GGA-PBEsol run on Ba2TiPbO6 (Amm2) (remark: without LO-TO splitting) finished: highest Γ-point phonon frequency = 682 cm⁻¹
HSE run on Ti6PdPt (Pm-3) (remark: without LO-TO splitting) finished: highest Γ-point phonon frequency = 297 cm⁻¹
r²SCAN run on Mg2Zn3Se4Te (R3m) (remark: without LO-TO splitting) finished: highest Γ-point phonon frequency = 339 cm⁻¹
r²SCAN+D3(BJ) run on CsRbSrSe2O8 (R3m) (remark: without LO-TO splitting) finished: highest Γ-point phonon frequency = 912 cm⁻¹
GGA-PBEsol run on MnNi5 (Cmmm), +2.25% shear strain between [100] and [010] (remark: without LO-TO splitting) finished: highest Γ-point phonon frequency = 292 cm⁻¹
GGA-PBEsol run on In2NAs (P-4m2) (remark: without LO-TO splitting) finished: highest Γ-point phonon frequency = 470 cm⁻¹
GGA-PBEsol run on Cu2SnSiP4 (I-4) (remark: without LO-TO splitting) finished: highest Γ-point phonon frequency = 451 cm⁻¹
PET-OMat-S (machine-learned potential) run on MoNi (P21/m) (remark: without LO-TO splitting) finished: highest Γ-point phonon frequency = 278 cm⁻¹